DFT results

| crystal | system | theory | remark | nuclear quadrupole coupling constant C_Q of ⁷¹Ga [MHz] | quadrupolar asymmetry |
|---|---|---|---|---|---|
| amorphous InGaZnO4 | Ga atom (bonded to 4 O; 3.40 Å from the defect) at an O vacancy (charge +2; the missing O was bonded to 1 In, 1 Ga and 1 Zn; nearest metals In at 1.7 Å, Zn at 2.1 Å, Zn at 3.0 Å, Ga at 3.1 Å and Ga at 3.4 Å) | r²SCAN | such values missed their lab check; a learned potential made the glass; includes a lasting rearrangement of the glass | -14.0 | 0.49 |